PET-OMat-S (machine-learned potential) predicts that a neutral V-on-Zn antisite in Hf2VZn in P4/mmm (32-atom cell, from the pure elements) has a formation energy E_f of 1.12 eV. r²SCAN gives a neutral Ge-on-Si antisite defect (Ge_Si) (site 1 of 4) in Sn5Ge3Si4 in P3m1 (36-atom cell, from the pure elements) a formation energy E_f of -0.14 eV. r2SCAN+SOC predicts that a neutral Cu-on-La antisite in LaCu2GeSi in I4mm (25-atom cell, from the pure elements) (remark: doubtful: it includes the strain energy of another functional's geometry) has a formation energy E_f of 5.04 eV. HSE06 predicts that a neutral missing Nb atom (v_Nb) (site 4 of 4) in Nb6TaHf in Amm2 (32-atom cell, from the pure elements) (remark: doubtful: it includes the strain energy of another functional's geometry) has a formation energy E_f of 2.60 eV. r²SCAN predicts that a neutral Ge-on-Sn antisite defect (Ge_Sn) in Sn2SiGeO8 in C2 (24-atom cell, from the pure elements) (remark: doubtful) has a formation energy E_f of -0.85 eV. r²SCAN gives a neutral In-on-P antisite defect (In_P) (next to 1 P) in GaInP2 in R-3m (32-atom cell, from the pure elements) (remark: doubtful) a formation energy E_f of 1.58 eV. r²SCAN predicts that a neutral Br vacancy in vacancy-ordered double perovskite Cs2TeBr6 in Fm-3m (36-atom cell, from the pure elements) has a formation energy E_f of 1.70 eV. GGA-PBEsol predicts that a neutral Ca-on-Au antisite defect (Ca_Au) (3-fold site) in Sn2Au3Ca2 in C2/m (42-atom cell, from the pure elements) has a formation energy E_f of 0.82 eV. r²SCAN gives a neutral missing Al atom (v_Al) in Al2CoTa in P4/mmm (32-atom cell, from the pure elements) a formation energy E_f of 3.27 eV. LDA predicts that a neutral Tl self-interstitial (Tl_i) in OsCrTlO6 in P312 (27-atom cell, from the pure elements) (remark: doubtful: it includes the strain energy of another functional's geometry) has a formation energy E_f of -0.40 eV. HSE06 gives a neutral interstitial N atom (N_i) in Ga2Sc6O in Fm-3m (36-atom cell, from the pure elements) (remark: doubtful: it includes the strain energy of another functional's geometry) a formation energy E_f of -5.22 eV. MS2 predicts that a neutral missing S atom (v_S) (site 3 of 5) in Pt2Sn2S7Te in Cm (24-atom cell, from the pure elements) (remark: doubtful: it includes the strain energy of another functional's geometry) has a formation energy E_f of 1.87 eV.